Simulation summary

We ran optB88-vdW on SnGeSiO6 in P312 (-3% biaxial strain in the (0001) plane) and found that its calculated E$_{gap}$ is 2.4 eV.